According to r2SCAN with spin–orbit coupling, GaO7SbY2 (space group Imma) has a SOC-induced valence-band spin splitting of 0.00 meV, a linear-in-k valence-band spin-splitting parameter of 0.00 eV Å, an energy separation of the spin-split conduction bands of 0.00 meV and a spin-splitting strength α in the conduction band of 0.00 eV Å. According to r2SCAN with spin–orbit coupling, C6H9N3S (space group P-1) has a SOC-induced valence-band spin splitting of 0.00 meV, a linear-in-k valence-band spin-splitting parameter of 0.00 eV Å, an energy separation of the spin-split conduction bands of 0.00 meV and a spin-splitting strength α in the conduction band of 0.00 eV Å. According to r2SCAN with spin–orbit coupling, BeCl3In (space group C2/m) has a SOC-induced valence-band spin splitting of 0.00 meV, a linear-in-k valence-band spin-splitting parameter of 0.00 eV Å, an energy separation of the spin-split conduction bands of 0.00 meV and a spin-splitting strength α in the conduction band of 0.00 eV Å. At the r2SCAN with spin–orbit coupling level, apatite-type HO12P3Sr5 shows a SOC-induced valence-band spin splitting of 0.00 meV, a linear-in-k valence-band spin-splitting parameter of 0.00 eV Å, an energy separation of the spin-split conduction bands of 0.00 meV and a spin-splitting strength α in the conduction band of 0.00 eV Å.